r2SCAN run on a-InGaZnO4 at a low density of 5.53 g/cm³, O atom (bonded to 2 Ga and 1 Zn; 1.80 Å from the defect) at interstitial H (charge -1; as a hydroxyl; nearest metals Zn at 2.5 Å, Zn at 2.5 Å, In at 2.6 Å, Ga at 2.7 Å and Ga at 2.9 Å) (remark: such values missed their lab check; a learned potential made the glass; metals trap two of the electrons, and in HSE06 such forms are almost never as stable as charge +1) finished: quadrupole coupling C_Q of ¹⁷O = 3.88 MHz, field-gradient asymmetry η = 0.67